Calculated properties

1. TiAu4 in C2/m, Ag substituting for Au, 1 in 24: PBE (remark: doubtful: it includes the strain energy of another functional's geometry) energy of substitution 0.23 eV